Computed values

tetragonal NbO4Ti [I41md, #109]; r²SCAN+U; magnetic moment 0.00 μ_B/atom
Sr7LaTa6V2O24 [R3]; r²SCAN; magnetic moment 0.00 μ_B/atom
hexagonal CaN2W [P63/mmc, #194]; r²SCAN; magnetic moment 0.00 μ_B/atom
monoclinic arsenic telluride; rev-vdW-DF2; magnetic moment 0.00 μ_B/atom
hexagonal NPTi2 [P63/mmc, #194]; r²SCAN; magnetic moment 0.00 μ_B/atom
trigonal InPtSe3 [P-3m1, #164]; rev-vdW-DF2; magnetic moment 0.00 μ_B/atom
orthorhombic scandium monocarbide [Pmmn, #59]; r²SCAN; magnetic moment 0.04 μ_B/atom
orthorhombic CaNbO6Ta [Pna21, #33]; r²SCAN; magnetic moment 0.00 μ_B/atom
monoclinic CSY2 [C2/m, #12]; HSE06 (remark: the magnetic order is undecided); magnetic moment 0.00 μ_B/atom
ZnAl2SiAs4 [I-42m]; r²SCAN; magnetic moment 0.00 μ_B/atom
rhombohedral BeSiTe2 [R3m, #160]; r²SCAN+rVV10; magnetic moment 0.00 μ_B/atom
monoclinic La3O7V [Cm, #8]; r²SCAN; magnetic moment 0.00 μ_B/atom
monoclinic AgAl4InTe8 [C2, #5]; r²SCAN+rVV10; magnetic moment 0.00 μ_B/atom
tetragonal FeLiP [P4/nmm, #129]; PBEsol; magnetic moment 0.00 μ_B/atom
hexagonal Hg2Pb2RaTh [P-6m2, #187]; PBEsol; magnetic moment 0.00 μ_B/atom
SmAgBi2 [P4/nmm]; r²SCAN (remark: 4f moments left out); magnetic moment 0.00 μ_B/atom
sillenite Bi12O20Ti; r²SCAN; magnetic moment 0.00 μ_B/atom
trigonal AsCdIn3Se4 [P3m1, #156]; r²SCAN+rVV10; magnetic moment 0.00 μ_B/atom
ScTiB4 [Pmmm]; r²SCAN; magnetic moment 0.00 μ_B/atom
cubic hafnium pyrovanadate [Pa-3, #205]; r²SCAN+U; magnetic moment 0.00 μ_B/atom
trigonal AgAs2LiTh [P3m1, #156]; r²SCAN; magnetic moment 0.00 μ_B/atom
tetragonal calcium peroxide [P42/mnm, #136]; r²SCAN; magnetic moment 0.00 μ_B/atom
tetragonal N2SrTi [P4/nmm, #129]; HSE06; magnetic moment 0.00 μ_B/atom
trigonal As2HfS2Si2 [P-3m1, #164]; r²SCAN+D4; magnetic moment 0.00 μ_B/atom